According to DD-RSH-CAM, the Nb_B defect in c-boron arsenide has a distance between Nb and its nearest neighbor B in the -2 charge state of 2.11 angstrom and a magnitude of the Nb displacement from its lattice site for defect charge -2 of 2.07 angstrom.